DFT results

With r2SCAN+rVV10, we obtain for a free-standing (100) slab of polar orthorhombic (Pca21) Hf<sub>0.5</sub>Zr<sub>0.5</sub>O<sub>2</sub> with 7 cation layers (polarization along the c axis, alternating Hf/Zr layers, bare surfaces) (remark: the same calculation in HSE06 missed its lab check; the k-mesh can miss a band edge) an ionisation energy (from the bulk band edge, polarization's positive face) of 7.78 eV and an ionisation energy (from the bulk band edge, polarization's negative face) of 8.02 eV.
With HSE06 on r2SCAN+rVV10 geometries, we obtain for a free-standing (112) slab of tetragonal (P42/nmc) ZrO<sub>2</sub> with 8 cation layers (indexing cell: 3.6 × 3.6 × 5.2 Å, surface substitution: O → 2 F, count on each face: 1 per 37 Å² cell) (remark: this method missed its lab check; it may have no barrier to the lower form; only metastable; the k-mesh can miss a band edge) an ionisation energy (from the bulk band edge, mean of both faces) of 9.59 eV.